First-principles data

Task: estimate the PBE0-D3(BJ) on r²SCAN+rVV10 geometries result for one H2O molecule in amorphous SiO2 (remark: not checked against measurements; a learned potential made the glass).
Answer: solution energy at the most stable site (relative to the free gas, negative if bound, median of 5 cells) -0.43 eV